Computed values

- Sm4IrGa12 (Im-3m): r2SCAN meta-GGA shear modulus 60 GPa, Young's modulus 147 GPa
- Cs2PtSn3 (P-62m): r2SCAN+rVV10 shear modulus 6 GPa, Young's modulus 16 GPa
- cubic TaGaBaRaO6 (#216): r2SCAN meta-GGA shear modulus 86 GPa, Young's modulus 219 GPa
- cubic Ti3Zn2O8: r2SCAN+U shear modulus 56 GPa, Young's modulus 148 GPa